Simulation summary

When Cu₂Hg₂O₅ (P4/mmm) is calculated with r2SCAN+rVV10, the largest local moment is 0.33 μB, the saturation magnetisation μ_0M_s is 0.11 T, the unsigned degree of spin polarisation at E_F is 74 % and the energy of the lowest non-ferromagnetic order relative to the ferromagnetic state is 9 meV per magnetic atom. When MgScHfTiO₆ (R3) is calculated with r2SCAN, the largest local moment is 0.61 μB, the saturation magnetisation μ_0M_s is 0.00 T and the energy of the lowest non-ferromagnetic order relative to the ferromagnetic state is -3 meV per magnetic atom. When BaPbCr₂O₅ (Pnma) is calculated with r2SCAN+U, the largest local moment is 2.36 μB, the saturation magnetisation μ_0M_s is 0.00 T and the energy of the lowest non-ferromagnetic order relative to the ferromagnetic state is -45 meV per magnetic atom. We ran r2SCAN on ZrTi2Ni3As (Pmm2) (remark: the magnetic order is undecided) and found that its largest local moment is 0.65 μB, its saturation magnetisation μ_0M_s is 0.10 T, its unsigned degree of spin polarisation at E_F is 5 % and its energy of the lowest non-ferromagnetic order relative to the ferromagnetic state is 1 meV per magnetic atom. We ran r2SCAN on PdRu₂O₄ (P2₁/c) and found that its largest local moment is 0.95 μB, its saturation magnetisation μ_0M_s is 0.00 T, its unsigned degree of spin polarisation at E_F is 0.00 % and its energy of the lowest non-ferromagnetic order relative to the ferromagnetic state is -46 meV per magnetic atom. When La₃ScGe₃ (P-62m) is calculated with r2SCAN (remark: the magnetic order is undecided), the largest local moment is 0.05 μB, the saturation magnetisation μ_0M_s is 0.01 T, the unsigned degree of spin polarisation at E_F is 9 % and the energy of the lowest non-ferromagnetic order relative to the ferromagnetic state is 2 meV per magnetic atom. We ran r2SCAN on Ti2Fe3Al (Cmcm) and found that its largest local moment is 2.32 μB, its saturation magnetisation μ_0M_s is 0.53 T and its unsigned degree of spin polarisation at E_F is 22 %. When V₂SiSe₅ (P2₁/m) is calculated with r2SCAN, the largest local moment is 1.85 μB, the saturation magnetisation μ_0M_s is 0.26 T and the energy of the lowest non-ferromagnetic order relative to the ferromagnetic state is 1 meV per magnetic atom. When Fe₇Al₈ (P4/mmm) is calculated with PBEsol, the largest local moment is 1.11 μB, the saturation magnetisation μ_0M_s is 0.32 T, the unsigned degree of spin polarisation at E_F is 77 % and the energy of the lowest non-ferromagnetic order relative to the ferromagnetic state is 4 meV per magnetic atom. When Cr₅Ge (C2/m) is calculated with r2SCAN, the largest local moment is 2.80 μB, the saturation magnetisation μ_0M_s is 0.00 T and the unsigned degree of spin polarisation at E_F is 0.00 %. When Al₂VO₄ (Cmcm) is calculated with r2SCAN+U, the largest local moment is 2.09 μB. When MnScHf₂O₅N (P31m) is calculated with r2SCAN+U (remark: the magnetic order is undecided), the largest local moment is 4.01 μB, the saturation magnetisation μ_0M_s is 0.14 T, the unsigned degree of spin polarisation at E_F is 53 % and the energy of the lowest non-ferromagnetic order relative to the ferromagnetic state is -21 meV per magnetic atom.